Calculated properties

We ran PBE0 on C on Si's site next to interstitial Na in alpha-quartz SiO2 in P3221 (remark: the host may rearrange around C_Si–Na_i(-1); C_Si–Na_i can rearrange into a lower defect) and found that its transition level above valence band (0/-1) is 6.50 eV.
We ran r2SCAN+rVV10 with HSE06 band edges on I vacancy in TaI2Cl2 in Immm (site 4j at 0.5 0 0.19) (remark: further charges may be stable) and found that its unpaired electrons (charge +1) is 0.00 and its unpaired electrons (charge 0) is 1.
When In on Hf's site next to S on O's site in monoclinic HfO2 in P21/c is calculated with HSE06 (remark: In_Hf–S_O(+7) may not be converged; In_Hf–S_O(+5) can rearrange into a lower defect; In_Hf–S_O(+5) may not be converged; a level of In_Hf–S_O may be missing), the transition level above valence band (+7/+5) is 0.40 eV and the transition level below conduction band (+7/+5) is 5.29 eV.
When a N-on-O substitution in GeLa2MgO6 in R-3 is calculated with DD-RSH-CAM, the transition level above valence band (+3/+2) is 2.26 eV, the transition level below conduction band (+3/+2) is 4.83 eV, the transition level above valence band (0/-1) is 2.92 eV and the transition level below conduction band (0/-1) is 4.18 eV.
When a dilute P solute in DyTiGe in P4/nmm is calculated with r2SCAN (remark: it replaces Ge; with a chemical potential of -2.39 eV for the replaced atom), the heat of solution from its element is -3.62 eV.
When an O vacancy in yttrium zirconium oxide (Y4Zr3O12) in P-1 (on the 2i (0.17, 0.43, 0.57) site) is calculated with r2SCAN with HSE06 band edges (remark: further charges may be stable), the transition level above valence band (+2/+1) is 3.85 eV, the transition level below conduction band (+2/+1) is 1.98 eV, the transition level above valence band (+1/0) is 4.24 eV, the transition level below conduction band (+1/0) is 1.59 eV, the transition level above valence band (0/-1) is 5.07 eV and the transition level below conduction band (0/-1) is 0.76 eV.
When Mg migration by the interstitial mechanism in ilmenite-type MgGeO3 in R-3 (charge: 2, path: the easiest) is calculated with r2SCAN on a learned potential's paths, the migration barrier is 2.35 eV.
We ran r2SCAN on BaMn3O12P3 in Imma and found that its calculated least direct gap is 0.16 eV.
We ran r2SCAN+rVV10 with HSE06 band edges on a Cl-on-Se substitution in SbSe2 in C2/m (on the 4i (0.35, 0, 0.4) site) (remark: further charges may be stable) and found that its transition level above valence band (+1/-1) is 1.17 eV and its transition level below conduction band (+1/-1) is 0.05 eV.
When a N antisite on the Si site in wurtzite-derived zinc silicon nitride is calculated with HSE06, the transition level above valence band (+1/0) is 2.29 eV, the transition level below conduction band (+1/0) is 2.55 eV, the transition level above valence band (0/-1) is 3.13 eV, the transition level below conduction band (0/-1) is 1.70 eV, the transition level above valence band (-1/-2) is 4.08 eV and the transition level below conduction band (-1/-2) is 0.76 eV.
When an O-on-F substitution in barium copper sulfur fluoride (BaCuSF) in P4/nmm (in the growth limit that most favours this defect) is calculated with r2SCAN with HSE06 band edges, the formation energy with Fermi level at valence band top (charge 0) is 1.63 eV and the formation energy with Fermi level at valence band top (charge -1) is 1.75 eV.
When a K-on-Ba substitution in barium metatantalate (BaTa2O6) in P-31m is calculated with r2SCAN with HSE06 band edges, the emission width at 300 K (electron capture at charge 0) is 0.81 eV.